Relaxed structures from a DFT study of a Ga dangling bond (backed by three As) near the interface of Al2O3 on In0.5Ga0.5As(110)

They can include metastable forms and reference structures, such as a clean host or a free molecule. Learned potentials proposed many of the starting structures, and made any amorphous part.

A reaction's end (Al60As54FGa30H4In24O90, net moment 1 μB), relaxed in r2SCAN:
263
Lattice="11.849 0 0 0 12.4576 0 0.4713 -0.3127 30.4117" pbc="T T T"
As 1.655 4.132 0.116
As 1.617 8.237 0.173
As 7.34 8.272 0.179
As 1.625 12.441 0.302
As 7.803 4.155 0.433
Ga 3.091 6.202 0.471
Ga 9.057 1.91 0.645
Ga 8.875 6.466 0.669
Ga 8.916 10.037 0.734
Ga 2.766 2.101 0.837
Ga 2.728 10.301 0.797
As 7.713 12.288 0.794
H 8.526 12.313 2.073
In 0.22 4.136 2.329
In 0.27 8.226 2.428
In 6.11 4.173 2.499
In 6.047 8.219 2.466
In 0.162 12.363 2.487
As 10.484 2.038 2.616
As 4.452 2.123 2.608
As 4.426 6.171 2.569
As 10.433 6.205 2.552
As 10.441 10.246 2.635
As 4.394 10.263 2.595
In 5.835 12.401 2.686
Ga 9.007 2.023 4.636
As 1.691 4.125 4.554
As 7.665 4.109 4.616
Ga 3.123 6.159 4.647
Ga 9.039 6.187 4.632
As 1.738 8.221 4.61
As 7.637 8.243 4.577
As 1.729 12.402 4.613
Ga 3.06 2.06 4.678
Ga 3.065 10.31 4.682
Ga 8.996 10.317 4.65
As 7.606 12.404 4.65
In 0.132 -0.047 6.689
As 4.446 2.034 6.737
As 10.373 2.017 6.702
In 0.12 4.097 6.655
In 6.07 4.096 6.711
As 4.463 6.161 6.714
As 10.371 6.171 6.718
In 0.117 8.245 6.669
In 6.062 8.235 6.68
As 4.467 10.319 6.71
As 10.378 10.332 6.696
In 6.043 -0.043 6.751
As 1.73 -0.052 8.773
As 7.659 -0.046 8.802
Ga 3.081 2.039 8.813
Ga 9.032 2.024 8.793
As 1.705 4.102 8.76
As 7.654 4.085 8.807
Ga 3.08 6.17 8.758
Ga 9.012 6.165 8.801
As 1.712 8.248 8.756
As 7.661 8.246 8.765
Ga 3.086 10.32 8.758
Ga 9.013 10.333 8.756
As 4.468 6.152 10.802
In 6.058 8.226 10.841
In 11.957 8.246 10.836
As 4.485 10.32 10.792
As 10.372 10.336 10.812
In 6.05 -0.034 10.868
In 11.985 -0.046 10.853
As 4.45 2.028 10.897
As 10.377 2.022 10.878
In 6.079 4.089 10.912
In 11.987 4.084 10.868
As 10.376 6.157 10.885
Ga 3.12 10.292 12.831
Ga 8.941 10.339 12.821
As 1.763 -0.089 12.924
As 1.763 4.086 12.938
Ga 3.118 6.159 12.851
As 1.748 8.228 12.878
As 7.638 8.228 12.938
As 7.628 -0.01 12.952
Ga 3.115 2.012 13
Ga 9.021 2.047 12.977
As 7.631 4.113 13.045
Ga 9.03 6.17 12.979
As 10.318 10.249 14.822
As 4.573 10.337 14.835
In 11.848 -0.101 14.855
As 10.431 2.039 15.041
In 12.062 4.074 15.043
As 4.392 6.178 14.954
As 10.476 6.164 15.034
In 6.053 8.179 15.036
In 12.022 8.313 14.965
In 6.109 -0.013 15.107
As 4.446 2.049 15.149
In 6.041 4.12 15.178
Ga 2.995 10.444 16.639
Ga 2.674 6.495 16.683
Ga 8.951 10.058 16.848
As 7.993 -0.123 16.954
As 1.592 -0.017 16.951
Ga 2.812 2.1 17.044
As 7.956 3.747 17.035
Ga 9.054 5.937 17.043
As 7.588 7.96 17.183
As 1.486 8.575 17.198
As 1.538 4.341 17.3
Ga 9.76 1.854 17.489
F 4.385 10.932 18.131
H 7.12 12.241 18.176
H 7.2 3.964 18.334
O 10.301 10.002 18.285
O 3.578 6.63 18.363
O 11.097 2.867 18.547
O 3.378 1.468 18.918
O 9.991 5.526 18.909
O 10.447 0.549 19.067
O 4.955 4.06 19.165
Al 11.421 4.507 19.214
Al 10.933 11.372 19.209
Al 2.091 0.148 19.329
Al 3.755 5.265 19.428
O 5.158 8.963 19.523
Al 3.844 7.818 19.635
Al 7.014 8.419 19.617
Al 9.712 9.106 19.723
O 8.006 9.873 19.653
O 0.731 11.179 19.746
O 8.747 7.659 19.897
Al 4.801 10.683 19.912
Al 4.011 2.677 20.026
O 6.273 11.618 20.021
Al 11.216 1.856 20.052
O 1.119 1.341 20.347
O 2.738 4.066 20.263
Al 8.982 6.022 20.281
O 3.129 11.309 20.263
O 5.936 2.285 20.396
Al 6.232 4.002 20.408
O 0.683 5.683 20.43
O 2.269 8.359 20.379
O 7.328 5.38 20.552
O 4.471 6.464 20.579
Al 1.849 10.115 20.555
O 11.262 8.537 20.663
Al 6.305 0.678 20.812
O 10.919 3.614 20.829
O 10.024 10.741 20.758
Al 8.055 11.172 20.778
Al 0.762 7.394 20.923
O 8.043 0.507 21.116
O 6.657 7.926 21.381
Al 1.638 4.588 21.544
Al 5.918 6.3 21.63
O 10.665 1.174 21.726
O 3.546 2.157 21.718
Al 1.868 1.768 21.868
O 5.436 4.469 21.943
O 9.787 5.928 21.913
Al 11.145 9.95 21.973
O 4.931 10.208 21.974
O 5.227 0.432 22.103
O 1.148 9.957 22.166
Al 9 1.383 22.256
Al 10.156 4.196 22.31
O 7.716 10.457 22.387
Al 6.352 9.271 22.487
O 8.708 3.114 22.642
O 1.126 3.181 22.581
O 2.602 5.427 22.744
O 0.539 7.056 22.723
O 1.405 0.478 23.014
Al 4.806 1.962 23.049
Al 10.598 7.145 23.028
Al 11.458 0.405 23.101
O 5.186 6.567 23.204
O 10.391 8.871 23.175
Al 4.726 11.557 23.165
O 10.999 11.229 23.304
Al 4.306 5.01 23.367
O 8.901 0.404 23.729
Al 1.939 9.651 23.72
O 11.098 4.371 23.775
O 2.858 8.164 23.826
O 6.42 1.937 23.932
Al 1.938 6.605 23.943
Al 7.909 11.347 23.95
Al 7.558 3.27 24.143
O 4.251 3.408 24.092
O 6.069 8.754 24.146
O 3.2 10.86 24.136
O 4.069 0.711 24.188
O 6.207 11.643 24.175
O 11.15 1.536 24.41
Al 0.436 2.976 24.359
Al 4.496 7.648 24.404
Al 2.335 0.558 24.534
Al 10.683 10.02 24.601
O 6.912 4.742 24.666
O 10.113 6.718 24.654
O 3.567 6.022 24.932
O 0.667 9.666 24.915
O 2.04 2.226 25.01
O 8.824 10.236 24.957
Al 5.93 0.593 25.299
Al 9.453 1.239 25.256
Al 11.212 5.331 25.305
O 8.789 2.889 25.373
O 0.883 6.392 25.418
Al 3.672 2.786 25.629
O 12.07 3.835 25.911
Al 6.528 8.53 25.861
O 7.678 0.422 25.974
Al 3.321 11.001 25.967
O 2.047 -0.229 26.07
O 7.496 7.027 26.055
O 4.799 8.184 26.124
Al 9.245 7.036 26.176
Al 6.832 5.319 26.29
O 4.92 11.483 26.322
O 4.993 1.792 26.369
O 10.743 10.32 26.37
Al 3.759 5.608 26.662
O 2.97 3.989 26.781
O 10.16 5.644 26.788
O 2.504 9.695 26.823
Al 0.63 9.945 26.77
Al 8.953 10.095 26.791
O 10.047 1.385 26.904
O 7.105 9.82 26.919
O 5.355 5.439 27.085
Al 8.956 3.045 27.169
Al 1.162 6.821 27.167
Al 1.304 3.666 27.316
O 9.423 8.372 27.306
O 7.712 4.316 27.492
O 2.881 6.96 27.453
Al 3.721 8.56 27.525
O 12.123 8.28 27.592
Al 7.899 0.333 27.741
Al 5.74 10.734 27.71
O 0.924 1.955 27.837
Al 1.746 0.299 27.853
O 0.712 5.281 27.979
O 0.475 11.442 27.969
O 9.05 11.452 27.995
Al 4.948 1.214 28.114
Al 11.064 1.838 28.248
O 6.263 -0.127 28.327
O 3.38 0.559 28.273
O 7.999 1.991 28.276
O 10.383 3.492 28.323
Al 10.825 5.201 28.373
O 4.711 9.587 28.493
Al 10.643 8.251 28.637
Al 10.701 11.47 28.797
Al 6.924 3.332 28.864
O 5.403 2.581 29.057
O 10.489 6.605 29.369
O 10.683 0.695 29.513
O 10.568 9.807 29.507
H 4.639 5.903 29.741

A reaction's end (Al60As54FGa30H4In24O90, net moment 1 μB), relaxed in r2SCAN:
263
Lattice="11.849 0 0 0 12.4576 0 0.4713 -0.3127 30.4117" pbc="T T T"
As 1.666 4.141 0.109
As 1.618 8.237 0.16
As 7.341 8.266 0.17
As 1.636 -0.002 0.293
As 7.809 4.154 0.437
Ga 3.098 6.208 0.463
Ga 9.059 1.908 0.639
Ga 8.88 6.463 0.662
Ga 8.915 10.029 0.728
Ga 2.787 2.115 0.819
Ga 2.738 10.305 0.757
As 7.718 12.285 0.79
H 8.533 12.306 2.067
In 0.226 4.137 2.317
In 0.272 8.227 2.413
In 6.113 4.178 2.493
As 10.438 6.205 2.542
In 6.048 8.221 2.455
In 0.164 12.364 2.47
As 10.489 2.04 2.607
As 4.459 2.127 2.601
As 4.429 6.173 2.562
As 10.444 10.247 2.625
As 4.395 10.267 2.566
In 5.838 12.403 2.674
As 1.693 4.125 4.543
Ga 9.008 2.025 4.621
As 7.668 4.111 4.607
Ga 3.123 6.159 4.635
Ga 9.042 6.188 4.618
As 1.74 8.222 4.593
As 7.64 8.244 4.563
Ga 8.998 10.319 4.638
As 1.731 12.402 4.595
As 7.608 12.406 4.638
Ga 3.061 2.061 4.663
Ga 3.067 10.31 4.651
In 0.12 4.098 6.64
In 0.116 8.246 6.647
In 0.13 -0.046 6.668
In 6.043 -0.042 6.735
As 4.445 2.035 6.723
As 10.373 2.019 6.686
In 6.069 4.097 6.696
As 4.464 6.163 6.7
As 10.372 6.172 6.705
In 6.063 8.236 6.662
As 4.469 10.319 6.676
As 10.378 10.334 6.683
As 1.705 4.102 8.744
Ga 3.078 6.171 8.74
As 1.71 8.248 8.733
As 7.661 8.245 8.749
Ga 3.083 10.32 8.714
Ga 9.012 10.333 8.741
As 1.728 -0.052 8.75
As 7.658 -0.046 8.786
Ga 3.079 2.038 8.795
Ga 9.03 2.024 8.773
As 7.652 4.085 8.79
Ga 9.011 6.163 8.784
As 4.487 10.321 10.736
In 11.98 -0.043 10.827
As 4.466 6.153 10.783
In 6.057 8.225 10.821
In 11.949 8.244 10.808
As 10.368 10.337 10.798
In 6.05 -0.033 10.851
As 4.448 2.027 10.88
As 10.375 2.026 10.856
In 6.075 4.089 10.892
In 11.986 4.085 10.852
As 10.372 6.155 10.868
Ga 3.118 6.158 12.831
As 1.741 8.223 12.846
Ga 3.108 10.288 12.753
Ga 8.936 10.339 12.807
As 1.756 -0.089 12.897
As 7.626 -0.008 12.938
As 1.762 4.086 12.921
As 7.635 8.229 12.922
Ga 3.113 2.01 12.981
Ga 9.017 2.051 12.953
As 7.625 4.114 13.024
Ga 9.024 6.17 12.961
As 4.57 10.336 14.734
In 11.827 -0.088 14.819
As 10.314 10.25 14.809
As 4.396 6.177 14.933
In 12.009 8.304 14.93
As 10.42 2.052 15.019
In 12.06 4.075 15.025
As 10.466 6.161 15.02
In 6.051 8.182 15.021
In 6.104 -0.017 15.093
As 4.446 2.047 15.131
In 6.045 4.119 15.163
Ga 2.916 10.448 16.455
Ga 2.679 6.491 16.66
Ga 8.963 10.065 16.849
As 8.005 -0.114 16.931
As 1.574 -0.004 16.914
Ga 2.81 2.111 17.02
As 7.956 3.752 17.024
Ga 9.051 5.943 17.04
As 7.589 7.972 17.176
As 1.493 8.584 17.153
As 1.534 4.346 17.283
Ga 9.768 1.863 17.48
F 4.516 11.045 17.837
H 7.152 -0.176 18.17
H 7.193 3.965 18.319
O 3.571 6.63 18.346
O 10.312 10.007 18.288
O 11.106 2.87 18.542
O 3.373 1.471 18.899
O 9.99 5.536 18.908
O 10.453 0.547 19.066
O 4.968 4.052 19.167
Al 11.415 4.51 19.221
Al 10.942 11.374 19.222
Al 2.073 0.154 19.292
Al 3.771 5.269 19.415
O 5.134 9.009 19.441
Al 4.812 10.752 19.519
Al 3.843 7.832 19.612
Al 7.016 8.437 19.614
O 8.007 9.891 19.637
Al 9.719 9.111 19.727
O 0.746 11.191 19.764
O 8.744 7.671 19.904
Al 4.007 2.675 20.02
O 6.232 11.611 20.008
Al 11.211 1.858 20.051
O 3.179 11.258 20.071
O 1.121 1.344 20.336
O 2.749 4.075 20.256
Al 8.982 6.03 20.283
O 5.926 2.27 20.423
Al 6.236 3.992 20.423
O 0.682 5.678 20.43
O 2.267 8.35 20.355
O 7.331 5.378 20.548
O 4.486 6.482 20.547
Al 1.894 10.113 20.535
O 11.273 8.54 20.658
Al 6.269 0.651 20.839
O 10.904 3.612 20.823
O 10.028 10.734 20.765
Al 8.054 11.159 20.794
Al 0.769 7.392 20.922
O 8.014 0.487 21.129
O 6.627 7.949 21.354
Al 1.653 4.594 21.544
Al 5.912 6.311 21.615
O 10.651 1.17 21.719
O 3.545 2.147 21.709
Al 1.865 1.767 21.865
O 5.435 4.484 21.94
O 9.792 5.931 21.913
Al 11.173 9.948 21.972
O 5.199 0.397 22.132
O 1.187 9.966 22.153
O 4.847 10.11 22.209
Al 8.984 1.377 22.256
Al 10.155 4.195 22.31
O 7.689 10.447 22.39
Al 6.322 9.251 22.527
O 8.703 3.114 22.639
O 1.128 3.186 22.57
O 2.612 5.438 22.743
O 0.551 7.062 22.722
O 1.401 0.476 23.002
Al 10.61 7.145 23.032
Al 11.454 0.407 23.094
Al 4.798 1.952 23.052
O 5.174 6.587 23.181
O 10.407 8.873 23.172
Al 4.729 11.535 23.229
O 11.017 11.225 23.3
Al 4.317 5.019 23.374
O 8.899 0.395 23.729
Al 1.952 9.67 23.729
O 11.101 4.366 23.772
O 6.426 1.943 23.922
Al 1.956 6.618 23.947
O 2.87 8.183 23.863
Al 7.909 11.334 23.951
Al 7.558 3.279 24.144
O 4.248 3.407 24.082
O 4.081 0.74 24.233
O 6.156 8.688 24.189
O 3.125 10.948 24.193
O 6.222 11.656 24.217
O 11.142 1.537 24.4
Al 0.444 2.963 24.355
Al 4.523 7.662 24.41
Al 2.339 0.503 24.534
Al 10.694 10.021 24.603
O 6.894 4.742 24.676
O 10.121 6.715 24.657
O 3.591 6.023 24.93
O 0.67 9.663 24.919
O 2.033 2.194 24.992
O 8.839 10.24 24.961
Al 5.954 0.624 25.303
Al 9.449 1.239 25.257
Al 11.223 5.323 25.302
O 8.789 2.895 25.373
O 0.894 6.385 25.414
Al 3.668 2.747 25.607
O 12.079 3.826 25.906
Al 6.547 8.5 25.906
O 7.694 0.447 25.989
Al 3.301 11.023 26.03
O 2.03 -0.209 26.115
O 7.51 6.999 26.102
O 4.807 8.188 26.14
Al 9.258 7.025 26.184
Al 6.83 5.305 26.309
O 4.914 11.464 26.345
O 5.016 1.801 26.385
O 10.751 10.322 26.375
Al 3.766 5.592 26.658
O 2.977 3.969 26.76
O 10.175 5.634 26.788
Al 0.631 9.943 26.78
Al 8.964 10.093 26.794
O 10.058 1.397 26.901
O 2.498 9.691 26.853
O 7.119 9.81 26.942
O 5.356 5.434 27.108
Al 8.962 3.037 27.173
Al 1.17 6.815 27.163
Al 1.315 3.659 27.307
O 9.436 8.369 27.305
O 2.888 6.949 27.449
O 7.713 4.299 27.501
Al 3.725 8.552 27.537
O 12.127 8.27 27.592
Al 5.745 10.721 27.722
Al 7.904 0.329 27.753
Al 1.744 0.303 27.891
O 0.929 1.961 27.857
O 0.724 5.273 27.975
O 0.474 11.436 27.992
O 9.058 11.452 27.998
Al 4.959 1.209 28.122
O 6.271 -0.136 28.336
O 3.39 0.558 28.282
Al 11.068 1.84 28.253
O 8.014 1.982 28.296
O 10.385 3.491 28.334
Al 10.838 5.195 28.373
O 4.713 9.577 28.514
Al 10.65 8.245 28.637
Al 10.703 11.467 28.806
Al 6.931 3.32 28.876
O 5.413 2.564 29.084
O 10.496 6.598 29.37
O 10.682 0.697 29.519
O 10.569 9.8 29.51
H 4.652 5.913 29.74

A reaction's end (Al60As54FGa30H4In24O90, net moment 1 μB), relaxed in r2SCAN under constraints:
263
Lattice="11.849 0 0 0 12.4576 0 0.4713 -0.3127 30.4117" pbc="T T T"
As 1.652 4.133 0.117
As 1.606 8.23 0.164
As 7.337 8.264 0.165
As 1.624 12.446 0.301
As 7.81 4.157 0.442
Ga 3.084 6.199 0.467
Ga 9.056 1.91 0.638
Ga 8.88 6.466 0.66
Ga 8.909 10.031 0.723
Ga 2.769 2.104 0.827
Ga 2.725 10.295 0.767
As 7.714 12.287 0.793
H 8.526 12.307 2.072
In 0.21 4.128 2.323
In 0.259 8.22 2.416
In 6.039 8.209 2.449
In 6.101 4.168 2.488
As 10.427 6.199 2.548
In 0.147 12.354 2.475
As 10.475 2.031 2.615
As 4.447 2.116 2.603
As 4.417 6.163 2.563
As 10.428 10.237 2.629
As 4.384 10.254 2.572
In 5.826 12.392 2.672
As 1.677 4.11 4.547
Ga 8.989 2.01 4.625
As 7.649 4.096 4.608
Ga 3.108 6.145 4.635
Ga 9.022 6.173 4.618
As 1.725 8.209 4.596
As 7.62 8.229 4.565
Ga 8.977 10.303 4.639
As 1.714 12.387 4.597
As 7.588 12.391 4.644
Ga 3.045 2.046 4.664
Ga 3.052 10.296 4.655
In 11.947 4.078 6.641
In 11.943 8.227 6.643
In 0.108 -0.066 6.666
In 6.022 -0.061 6.742
As 4.423 2.015 6.726
As 10.352 1.998 6.691
In 6.046 4.077 6.696
As 4.442 6.143 6.704
As 10.351 6.152 6.705
In 6.04 8.216 6.663
As 4.448 10.3 6.684
As 10.355 10.314 6.685
Ga 3.048 6.147 8.739
As 1.683 8.226 8.731
Ga 3.056 10.297 8.719
Ga 8.988 10.311 8.743
As 1.7 -0.076 8.752
As 7.632 -0.07 8.797
Ga 3.051 2.014 8.794
Ga 9.006 1.999 8.777
As 1.675 4.077 8.751
As 7.628 4.06 8.79
Ga 8.984 6.14 8.781
As 7.637 8.223 8.751
As 4.463 10.295 10.742
In 11.95 -0.072 10.827
As 4.442 6.127 10.778
In 6.031 8.199 10.822
In 11.915 8.217 10.799
As 10.334 10.311 10.805
In 6.029 -0.06 10.87
As 4.42 1.996 10.876
As 10.338 1.993 10.868
In 6.041 4.058 10.885
In 11.951 4.054 10.856
As 10.338 6.127 10.868
Ga 3.097 6.126 12.825
As 1.716 8.189 12.83
Ga 3.087 10.255 12.758
Ga 8.891 10.321 12.811
As 1.733 -0.12 12.894
As 1.741 4.057 12.916
As 7.596 8.205 12.931
As 7.561 -0.047 12.988
Ga 3.09 1.979 12.977
Ga 8.966 2.009 12.962
As 7.581 4.077 13.022
Ga 8.973 6.133 12.95
In 11.788 -0.099 14.801
As 10.29 10.23 14.796
As 4.487 10.282 14.793
As 4.376 6.14 14.93
In 11.929 8.238 14.865
As 10.391 2.041 15.016
In 12.046 4.05 15.021
As 10.411 6.104 15
In 6.021 8.152 15.039
As 4.423 2.015 15.129
In 6.038 -0.077 15.181
In 6.029 4.081 15.179
Ga 2.636 10.318 16.314
Ga 2.654 6.444 16.646
As 8.017 -0.114 16.947
As 1.525 -0.035 16.916
Ga 8.976 10.065 16.86
Ga 2.801 2.078 17.01
As 7.953 3.729 17.034
Ga 9.035 5.928 17.052
As 1.349 8.464 17.136
As 7.591 7.97 17.177
As 1.52 4.309 17.282
Ga 9.774 1.842 17.484
F 4.807 11.348 17.85
H 7.216 -0.171 18.219
H 7.193 3.928 18.333
O 3.553 6.646 18.326
O 10.337 10.012 18.288
O 11.085 2.872 18.544
O 3.362 1.49 18.881
O 9.989 5.538 18.904
O 10.466 0.548 19.069
O 4.975 4.067 19.156
Al 11.417 4.514 19.217
Al 10.97 11.378 19.224
Al 2.092 0.154 19.282
Al 3.781 5.29 19.403
O 5.14 9.054 19.387
Al 4.876 10.814 19.447
Al 3.862 7.861 19.578
Al 7.032 8.463 19.602
O 8.037 9.908 19.629
Al 9.739 9.125 19.734
O 0.775 11.195 19.774
O 8.76 7.686 19.903
Al 4.011 2.69 20.006
O 3.22 11.259 20.016
Al 11.223 1.862 20.052
O 6.281 11.596 20.097
O 2.76 4.096 20.245
O 1.135 1.349 20.328
Al 8.992 6.045 20.284
O 2.285 8.369 20.328
O 5.933 2.279 20.415
Al 6.242 4.004 20.414
O 0.693 5.694 20.421
O 7.34 5.394 20.544
O 4.51 6.512 20.512
Al 1.942 10.131 20.54
O 11.291 8.55 20.661
O 10.926 3.624 20.822
O 10.053 10.745 20.767
Al 8.058 11.174 20.798
Al 6.294 0.67 20.866
Al 0.789 7.408 20.913
O 8.041 0.511 21.143
O 6.626 7.979 21.334
Al 1.665 4.61 21.537
Al 5.922 6.334 21.596
O 10.674 1.185 21.723
O 3.556 2.163 21.697
Al 1.877 1.78 21.858
O 5.438 4.505 21.925
O 9.808 5.945 21.91
Al 11.201 9.962 21.971
O 5.204 0.415 22.143
O 1.221 9.979 22.152
Al 9.01 1.395 22.268
Al 10.176 4.211 22.309
O 4.842 10.107 22.264
O 7.709 10.455 22.397
Al 6.335 9.266 22.53
O 8.726 3.132 22.643
O 1.146 3.2 22.564
O 2.627 5.457 22.734
O 0.572 7.077 22.715
O 1.421 0.492 23
Al 10.631 7.161 23.029
Al 11.475 0.42 23.097
Al 4.807 1.972 23.051
O 5.183 6.61 23.16
O 10.432 8.888 23.172
Al 4.745 11.552 23.245
O 11.043 11.238 23.301
Al 4.332 5.038 23.366
O 8.921 0.408 23.736
Al 1.973 9.689 23.735
O 11.123 4.383 23.768
O 6.443 1.966 23.918
Al 1.975 6.635 23.942
O 2.888 8.201 23.869
Al 7.929 11.346 23.952
Al 7.578 3.299 24.145
O 4.261 3.426 24.076
O 4.098 0.766 24.244
O 6.195 8.686 24.189
O 3.127 10.984 24.206
O 6.244 11.679 24.224
O 11.16 1.552 24.401
Al 0.463 2.977 24.353
Al 4.547 7.681 24.402
Al 2.355 0.511 24.535
Al 10.713 10.035 24.603
O 6.907 4.76 24.675
O 10.14 6.729 24.654
O 3.615 6.037 24.922
O 0.689 9.676 24.922
O 2.047 2.206 24.989
O 8.859 10.255 24.963
Al 5.979 0.653 25.301
Al 9.468 1.256 25.262
Al 11.242 5.338 25.299
O 8.808 2.913 25.375
O 0.915 6.399 25.411
Al 3.683 2.757 25.6
O 12.095 3.84 25.904
Al 6.568 8.51 25.908
O 7.712 0.472 25.994
Al 3.311 11.044 26.044
O 2.042 -0.187 26.125
O 7.531 7.009 26.109
O 4.826 8.206 26.132
Al 9.278 7.038 26.183
Al 6.846 5.318 26.311
O 4.927 11.474 26.35
O 5.033 1.817 26.389
O 10.769 10.336 26.377
Al 3.783 5.604 26.65
O 2.994 3.981 26.754
O 10.196 5.649 26.787
Al 0.646 9.956 26.783
Al 8.982 10.106 26.795
O 10.077 1.416 26.905
O 2.513 9.707 26.858
O 7.137 9.823 26.943
O 5.372 5.451 27.109
Al 8.978 3.05 27.177
Al 1.188 6.828 27.16
Al 1.331 3.671 27.303
O 9.454 8.381 27.305
O 2.907 6.963 27.442
O 7.727 4.31 27.502
Al 3.744 8.564 27.529
O 12.144 8.282 27.594
Al 5.762 10.731 27.723
Al 7.917 0.343 27.756
Al 1.756 0.318 27.896
O 0.943 1.976 27.862
O 0.743 5.286 27.974
O 0.486 11.449 27.997
O 9.073 11.467 27.998
Al 4.971 1.219 28.124
O 6.285 -0.125 28.338
O 3.401 0.568 28.297
Al 11.082 1.857 28.261
O 8.031 1.995 28.3
O 10.399 3.507 28.34
Al 10.857 5.209 28.373
O 4.732 9.582 28.513
Al 10.667 8.256 28.639
Al 10.715 11.48 28.811
Al 6.943 3.33 28.875
O 5.426 2.576 29.083
O 10.506 6.608 29.372
O 10.69 0.71 29.524
O 10.575 9.81 29.514
H 4.634 5.903 29.741
